First-principles data

The (1 0 0) facet of Be3ZnO4 (I-42m) (thickness t = 4.0 Å) was studied in DFT-HSE06, where its average nearest-neighbor distance ⟨d_NN⟩ equals 1.539 angstrom. The (11-20) surface of InAlNSb (P3m1) (5.8 Å film) was studied in DFT-r2SCAN, where its average nearest-neighbor distance ⟨d_NN⟩ equals 2.097 angstrom, its extent of the slab's atomic coordinates along the surface normal equals 4.987 angstrom and its minimum atomic pair distance r_min equals 1.787 angstrom. Within DFT-r2SCAN, the (1 0 0) facet of K2PtSb2 (Cmcm) (thickness t = 13.8 Å) is found to have an average nearest-neighbor distance ⟨d_NN⟩ of 2.951 angstrom, an extent of the slab's atomic coordinates along the surface normal of 13.02 angstrom and a minimum atomic pair distance r_min of 2.644 angstrom. The (3 1 1) facet of ThS2 (Fm-3m) (thickness t = 11.9 Å) was studied in DFT-HSE06, where its average nearest-neighbor distance ⟨d_NN⟩ equals 2.724 angstrom, its extent of the slab's atomic coordinates along the surface normal equals 10.98 angstrom and its minimum atomic pair distance r_min equals 2.592 angstrom. Within DFT-r2SCAN, the (1 0 0) facet of Nb2WMo6 (C2/m) (thickness t = 18.2 Å) is found to have an average nearest-neighbor distance ⟨d_NN⟩ of 2.672 angstrom, an extent of the slab's atomic coordinates along the surface normal of 17.20 angstrom and a minimum atomic pair distance r_min of 2.503 angstrom. The (1 0 0) facet of Fe2Pd8Ag (C2/m) (thickness t = 19.8 Å) was studied in DFT-PBEsol, where its average nearest-neighbor distance ⟨d_NN⟩ equals 2.595 angstrom, its extent of the slab's atomic coordinates along the surface normal equals 18.59 angstrom and its minimum atomic pair distance r_min equals 2.436 angstrom. Within DFT-r2SCAN, the (11-20) facet of CoRhF6 (R-3) (thickness t = 5.0 Å) is found to have an average nearest-neighbor distance ⟨d_NN⟩ of 1.857 angstrom, an extent of the slab's atomic coordinates along the surface normal of 5.498 angstrom and a minimum atomic pair distance r_min of 1.721 angstrom. Within DFT-PBEsol, the (0001) facet of RhCo3 (P6_3/mmc) (thickness t = 8.1 Å) is found to have an average nearest-neighbor distance ⟨d_NN⟩ of 2.429 angstrom, an extent of the slab's atomic coordinates along the surface normal of 6.123 angstrom and a minimum atomic pair distance r_min of 2.405 angstrom. The (0 1 0) facet of In5PAsSb3 (Imm2) (thickness t = 4.5 Å) was studied in DFT-r2SCAN, where its average nearest-neighbor distance ⟨d_NN⟩ equals 2.655 angstrom, its extent of the slab's atomic coordinates along the surface normal equals 3.359 angstrom and its minimum atomic pair distance r_min equals 2.482 angstrom. Within DFT-r2SCAN, the (11-20) facet of SrTiSn3 (P6_3/mmc) (thickness t = 3.5 Å) is found to have an average nearest-neighbor distance ⟨d_NN⟩ of 3.076 angstrom, an extent of the slab's atomic coordinates along the surface normal of 3.060 angstrom and a minimum atomic pair distance r_min of 2.902 angstrom. Within DFT-r2SCAN, the (11-20) facet of InAlPSb (P3m1) (thickness t = 4.2 Å) is found to have an average nearest-neighbor distance ⟨d_NN⟩ of 2.428 angstrom, an extent of the slab's atomic coordinates along the surface normal of 2.884 angstrom and a minimum atomic pair distance r_min of 2.300 angstrom. Within DFT-r2SCAN, the (1 1 0) facet of Ru3GeSi2 (P4/mmm) (thickness t = 6.2 Å) is found to have an average nearest-neighbor distance ⟨d_NN⟩ of 2.479 angstrom, an extent of the slab's atomic coordinates along the surface normal of 4.759 angstrom and a minimum atomic pair distance r_min of 2.444 angstrom.